Calculated properties

According to r2SCAN shifted to the HSE06 gap, monostrontium ruthenate (C2/m) has a long-wavelength refractive index of 2.84, a clamped-ion dielectric permittivity ε(∞) of 8.04, a 589 nm refractive index of 3.66, a static electronic birefringence of 1.129, a birefringence at 589 nm of 2.321 and a direct absorption onset at α = 1 μm⁻¹ of 1.85 eV.
At the r2SCAN+rVV10 shifted to the HSE06 gap level, Ag3IBr2 (Imm2) shows a long-wavelength refractive index of 2.05, a clamped-ion dielectric permittivity ε(∞) of 4.19, a 589 nm refractive index of 2.17, a static electronic birefringence of 0.022, a birefringence at 589 nm of 0.024 and a direct absorption onset at α = 1 μm⁻¹ of 2.40 eV. Experimentally, Ag3IBr2 (rock-salt, Fm-3m) has a refractive index of 2.299 (at 589 nm).
According to r2SCAN+rVV10 shifted to the HSE06 gap, BaYAgTe2S (Cmcm) has a long-wavelength refractive index of 2.70, a clamped-ion dielectric permittivity ε(∞) of 7.31, a 589 nm refractive index of 3.09, a static electronic birefringence of 0.075, a birefringence at 589 nm of 0.348 and a direct absorption onset at α = 1 μm⁻¹ of 2.12 eV.
According to r2SCAN+rVV10 shifted to the HSE06 gap, C16H16ClN3O4 (P-1) has a long-wavelength refractive index of 1.71, a clamped-ion dielectric permittivity ε(∞) of 2.93, a 589 nm refractive index of 1.74, a static electronic birefringence of 0.163, a birefringence at 589 nm of 0.177 and an Abbe number Vd of 30.
At the r2SCAN+rVV10 shifted to the HSE06 gap level, GeTe (Cmcm) shows a long-wavelength refractive index of 6.63, a clamped-ion dielectric permittivity ε(∞) of 43.9, a static electronic birefringence of 3.929, a birefringence at 589 nm of 2.151, a direct absorption onset at α = 1 μm⁻¹ of 0.82 eV and a calculated absorption onset relative to the band gap of 0.32 eV. Experimentally, GeTe (R3m) has a refractive index of 6 (polycrystal, 298 K, zero-frequency limit, electronic part only) and an electronic permittivity of 35 (2e+20 carriers per cm³).
According to r2SCAN shifted to the HSE06 gap, PbTeO4 (C2/c) has a long-wavelength refractive index of 2.19, a clamped-ion dielectric permittivity ε(∞) of 4.81, a 589 nm refractive index of 2.27, a static electronic birefringence of 0.071, a birefringence at 589 nm of 0.075 and an Abbe number Vd of 19.
At the r2SCAN+U shifted to the HSE06 gap level, Sr2Cr(CO3)F5 (P21/c) shows a long-wavelength refractive index of 1.57, a clamped-ion dielectric permittivity ε(∞) of 2.45, a 589 nm refractive index of 1.58, a static electronic birefringence of 0.095, a birefringence at 589 nm of 0.102 and an Abbe number Vd of 69.
According to r2SCAN+rVV10 shifted to the HSE06 gap, RbLiNd2Se4 (Cmcm) has a long-wavelength refractive index of 2.38, a clamped-ion dielectric permittivity ε(∞) of 5.67, a 589 nm refractive index of 2.58, a static electronic birefringence of 0.062, a birefringence at 589 nm of 0.102 and a direct absorption onset at α = 1 μm⁻¹ of 2.62 eV.
At the r2SCAN shifted to the HSE06 gap level, Ti3Sn7O20 (Cmmm) shows a long-wavelength refractive index of 2.06, a clamped-ion dielectric permittivity ε(∞) of 4.25, a 589 nm refractive index of 2.11, a static electronic birefringence of 0.122, a birefringence at 589 nm of 0.128 and an Abbe number Vd of 28.
According to r2SCAN shifted to the HSE06 gap, Ni3V2Se8 (Pbam) has a long-wavelength refractive index of 4.32, a clamped-ion dielectric permittivity ε(∞) of 18.6, a 589 nm refractive index of 3.80, a static electronic birefringence of 0.119, a birefringence at 589 nm of 0.978 and a direct absorption onset at α = 1 μm⁻¹ of 0.82 eV.
According to r2SCAN+rVV10 shifted to the HSE06 gap, GeP2S6 (R3) has a long-wavelength refractive index of 2.70, a clamped-ion dielectric permittivity ε(∞) of 7.30, a 589 nm refractive index of 3.00, a static electronic birefringence of 0.374, a birefringence at 589 nm of 0.424 and a direct absorption onset at α = 1 μm⁻¹ of 1.98 eV.
According to r2SCAN+U shifted to the HSE06 gap, Li2V(CO3)2 (P21/c) has a long-wavelength refractive index of 1.67, a clamped-ion dielectric permittivity ε(∞) of 2.80, a 589 nm refractive index of 1.70, a static electronic birefringence of 0.154, a birefringence at 589 nm of 0.165 and an Abbe number Vd of 36.
According to r2SCAN+rVV10 shifted to the HSE06 gap, C18H16 (P21/c) has a long-wavelength refractive index of 1.81, a clamped-ion dielectric permittivity ε(∞) of 3.26, a 589 nm refractive index of 1.85, a static electronic birefringence of 0.147, a birefringence at 589 nm of 0.163 and an Abbe number Vd of 25.
At the r2SCAN shifted to the HSE06 gap level, SrCuSeF (P4/nmm) shows a long-wavelength refractive index of 2.30, a clamped-ion dielectric permittivity ε(∞) of 5.28, a 589 nm refractive index of 2.44, a static electronic birefringence of 0.134, a birefringence at 589 nm of 0.200 and a direct absorption onset at α = 1 μm⁻¹ of 2.53 eV.
At the r2SCAN shifted to the HSE06 gap level, Pr2Si2O7 (P21/c) shows a long-wavelength refractive index of 1.75, a clamped-ion dielectric permittivity ε(∞) of 3.06, a 589 nm refractive index of 1.77, a static electronic birefringence of 0.005, a birefringence at 589 nm of 0.005 and an Abbe number Vd of 57.
According to r2SCAN shifted to the HSE06 gap, PbAlIO6 (P312) has a long-wavelength refractive index of 1.97, a clamped-ion dielectric permittivity ε(∞) of 3.87, a 589 nm refractive index of 2.02, a static electronic birefringence of 0.024, a birefringence at 589 nm of 0.034 and an Abbe number Vd of 25.
According to r2SCAN+U shifted to the HSE06 gap, K2MgMnF6 (Fm-3m) has a long-wavelength refractive index of 1.44, a clamped-ion dielectric permittivity ε(∞) of 2.07, a 589 nm refractive index of 1.45, an Abbe number Vd of 100, a direct absorption onset at α = 1 μm⁻¹ of 7.64 eV and a calculated absorption onset relative to the band gap of 1.92 eV.
According to r2SCAN shifted to the HSE06 gap, Y2AlF9 (P-3m1) has a long-wavelength refractive index of 1.36, a clamped-ion dielectric permittivity ε(∞) of 1.86, a 589 nm refractive index of 1.37, a static electronic birefringence of 0.005, a birefringence at 589 nm of 0.005 and an Abbe number Vd of 100.
According to r2SCAN+rVV10 shifted to the HSE06 gap, Li2In2Te3Se (C2) has a long-wavelength refractive index of 2.53, a clamped-ion dielectric permittivity ε(∞) of 6.38, a 589 nm refractive index of 2.83, a static electronic birefringence of 0.021, a birefringence at 589 nm of 0.075 and a direct absorption onset at α = 1 μm⁻¹ of 2.36 eV.
At the r2SCAN+rVV10 shifted to the HSE06 gap level, C9H20Br5N (I-4) shows a long-wavelength refractive index of 1.78, a clamped-ion dielectric permittivity ε(∞) of 3.18, a 589 nm refractive index of 1.84, a static electronic birefringence of 0.031, a birefringence at 589 nm of 0.041 and an Abbe number Vd of 18.
According to r2SCAN+rVV10 shifted to the HSE06 gap, MgGa2TeSe3 (P1) has a long-wavelength refractive index of 2.55, a clamped-ion dielectric permittivity ε(∞) of 6.49, a 589 nm refractive index of 2.76, a static electronic birefringence of 0.034, a birefringence at 589 nm of 0.060 and a direct absorption onset at α = 1 μm⁻¹ of 2.75 eV.
At the r2SCAN+U+rVV10 shifted to the HSE06 gap level, C6H12N2NiO6 (P21) shows a long-wavelength refractive index of 1.62, a clamped-ion dielectric permittivity ε(∞) of 2.62, a 589 nm refractive index of 1.63, a static electronic birefringence of 0.097, a birefringence at 589 nm of 0.105 and an Abbe number Vd of 58.
At the r2SCAN shifted to the HSE06 gap level, pectolite (NaCa2Si3O8(OH)) shows a long-wavelength refractive index of 1.60, a clamped-ion dielectric permittivity ε(∞) of 2.57, a 589 nm refractive index of 1.61, a static electronic birefringence of 0.024, a birefringence at 589 nm of 0.025 and an Abbe number Vd of 73. In the lab, it shows a size of the birefringence of 0.036 (pectolite, at 589 nm).
According to r2SCAN+rVV10 shifted to the HSE06 gap, C20H22N2O (P1) has a long-wavelength refractive index of 1.73, a clamped-ion dielectric permittivity ε(∞) of 3.00, a 589 nm refractive index of 1.77, a static electronic birefringence of 0.089, a birefringence at 589 nm of 0.105 and an Abbe number Vd of 24.